{"compound": "Rb₄Au₆Se₃S₂", "space_group": "P31m", "method": "r²SCAN+rVV10", "Vzz(Au) [×10²¹ V/m²]": -48.9, "asymmetry parameter η of the Au EFG tensor": 0.10, "unsigned quadrupole coupling constant (QCC) of Au [MHz]": 647, "highest NQR transition frequency for Au [MHz]": 324}
{"compound": "NbIrAuZn", "space_group": "P4mm", "method": "r²SCAN", "Vzz(Ir) [×10²¹ V/m²]": 9.78, "asymmetry parameter η of the Ir EFG tensor": 0.00}
{"compound": "m-HfO₂", "system": "Si-for-Hf substitution, in the growth limit that most favours this defect", "method": "r²SCAN with HSE06 band edges", "remark": "further charges may be stable", "formation energy for EF in the middle of the band gap [eV]": 2.82}
{"compound": "VRh", "space_group": "Cmmm", "method": "r²SCAN+SOC", "anisotropy constant K [MJ/m³]": 0.032, "MAE [meV per magnetic atom]": 0.0055}
{"compound": "Ni₅Pt₂₄Si₁₈W₅₃ metallic glass", "method": "r²SCAN", "remark": "a learned potential made the glass", "modulus of elasticity in tension [GPa]": 160.843}
{"compound": "Li₆AgU₂N₆", "space_group": "P3̄1c", "method": "r²SCAN", "mean Li Bader volume [Å³]": 3.2, "mean Ag Bader volume [Å³]": 18.3, "mean U Bader volume [Å³]": 15.5, "mean N Bader volume [Å³]": 16.5}
{"compound": "Cu₂ZnGeTe₄(001) (I4̄)/Sb₂Se₃(100) (Pnma) heterostructure", "method": "r²SCAN+rVV10 with HSE06 band edges", "remark": "this method missed its lab check", "band offset VBM(Cu₂ZnGeTe₄) − VBM(Sb₂Se₃) [eV]": 0.91, "band offset CBM(Cu₂ZnGeTe₄) − CBM(Sb₂Se₃) [eV]": -0.10}
{"compound": "TaMn4Ni15", "space_group": "P4/mmm", "method": "r²SCAN+SOC", "tantalum orbital moment m_orb for S ∥ c [μB]": 0.005, "local orbital moment on Ta for spin quantisation along the a axis [μB]": 0.008}
{"compound": "CuAuAl", "space_group": "Ama2", "method": "r²SCAN", "Vzz(Au) [×10²¹ V/m²]": -19.5, "asymmetry parameter η of the Au EFG tensor": 0.02}
{"compound": "KEu₂I₅", "space_group": "P2₁/c", "method": "r²SCAN+U", "Curie temperature [K]": 1.5, "T_MFA [K]": 2.9, "paramagnetic Curie temperature θp [K]": 2.9, "magnon energy bandwidth [meV]": 0.38, "spin-wave stiffness [meV Å²]": 0.39, "exchange stiffness A [pJ/m]": 0.01}
{"compound": "NiCu", "space_group": "P63/mmc", "method": "r²SCAN", "antiferromagnetic-to-paramagnetic transition temperature [K]": 153, "maximum magnon velocity [km s⁻¹]": 33, "slowest magnon speed [km s⁻¹]": 8.2}
{"compound": "Pd₄PtAg₃", "space_group": "C2/m", "method": "r²SCAN", "Vzz(Pt) [×10²¹ V/m²]": -3.25, "asymmetry parameter η of the Pt EFG tensor": 0.97}
{"compound": "Sr4CaO5", "space_group": "I4/m", "system": "N on O's site, site 2b at 0 0 0.5", "method": "r²SCAN with HSE06 band edges", "zero-phonon line (ZPL) for hole capture at q = -1 [eV]": 2.58, "Franck–Condon relaxation energy on hole trapping by the -1 charge state [eV]": 0.88, "average phonon energy for hole capture in charge state -1 [meV]": 43, "lower bound on the Huang–Rhys factor S for hole capture in charge state -1": 20.3, "ΔEb (classical, nonradiative hole capture, q = -1) [eV]": 0.82, "Eem (radiative h⁺ capture, initial charge -1) [eV]": 1.70}
{"compound": "NbMnNiPt", "space_group": "Pmmm", "method": "r²SCAN+SOC", "anisotropy constant K [MJ/m³]": 0.35, "MAE [meV per magnetic atom]": 0.12, "magnetocrystalline anisotropy field μ₀H_A [T]": 2.2, "hardness parameter κ": 1.69, "upper bound on (BH)_max [kJ/m³]": 31}
{"compound": "Bi₂GeO₅", "space_group": "Cmc2₁", "system": "Ge-on-Bi antisite, in the growth limit that most favours this defect", "method": "r²SCAN with HSE06 band edges", "defect formation energy at the valence band maximum (q = +2) [eV]": -0.28, "defect formation energy at the valence band maximum (q = +1) [eV]": -0.04}
{"compound": "RhPd2Pt9", "space_group": "P4/mmm", "method": "r²SCAN+SOC", "anisotropy constant K [MJ/m³]": -2.17, "MAE [meV per magnetic atom]": -2.5}